Task: estimate the r2SCAN and r2SCAN+rVV10 result for RbTbSe2 (R-3m).
Answer: highest polar longitudinal frequency 202 cm-1